First-principles data

r2SCAN predicts that YCo(CN)₆ (P6₃/mmc) has a ΔHf of -0.14 eV per atom.
HSE06 predicts that stannite Cu₂MgSnS₄ has a ΔHf of -0.74 eV per atom.
r²SCAN+rVV10 gives Ba₃In₂P₄ (C2/c) a ΔHf of -1.03 eV per atom.
r2SCAN predicts that Ag₂HgSiSe₄ (I-4) has a ΔHf of -0.32 eV per atom.
r²SCAN+U+rVV10 gives CsMn4Cl9 (I41/a) a ΔHf of -1.76 eV per atom.
B3LYP predicts that Ca₇PbZn₂₄O₃₂ (P1) (spin-unpolarized) has a ΔHf of -1.91 eV per atom.
r²SCAN+U predicts that Cu₃ZnV₄O₁₄ (P1) has a ΔHf of -1.88 eV per atom.
r²SCAN+rVV10 gives CdZn₃Ge₄N₈ (P1) a ΔHf of -0.32 eV per atom.
r2SCAN predicts that ZrTaN (P4/nmm) has a ΔHf of -1.30 eV per atom.
r²SCAN+rVV10 gives YFe (R-3m) a ΔHf of 0.16 eV per atom.
r2SCAN predicts that ScInO (R-3m) has a ΔHf of -2.22 eV per atom.
HSE06+D3 gives MgGeP2 (I-42d) a ΔHf of -0.37 eV per atom.
r²SCAN+U+rVV10 predicts that Mn₇As₁₀O₁₈Cl₈ (P-1) has a ΔHf of -1.53 eV per atom.
r2SCAN predicts that Bi₂TeS₂ (R3m) has a ΔHf of -0.36 eV per atom.
r2SCAN gives Na₃OsO₄(OH)₂ (P2₁/m) a ΔHf of -1.46 eV per atom.
r2SCAN gives TaRuSi (Ima2) a ΔHf of -0.68 eV per atom.
r²SCAN+U gives Ho₈Cr₇TeO₃₂ (I222) a ΔHf of -2.75 eV per atom.
HSE06 predicts that MgAl₂GeN₄ (Pc) has a ΔHf of -1.05 eV per atom.
r2SCAN gives Sr₃FeTiO₇ (I4mm) a ΔHf of -2.91 eV per atom.
r²SCAN+U predicts that Mg₂VO₃ (P-3m1) has a ΔHf of -2.74 eV per atom.
r²SCAN+rVV10 predicts that Na2HgO2 (I4/mmm) has a ΔHf of -1.23 eV per atom.
r²SCAN+rVV10 predicts that Na2HfS3 (C2/m) has a ΔHf of -1.74 eV per atom.
r²SCAN+rVV10 predicts that GdIrIn (P-62m) has a ΔHf of -0.76 eV per atom.
r2SCAN gives ZrIrZn (Cmcm) a ΔHf of -0.81 eV per atom.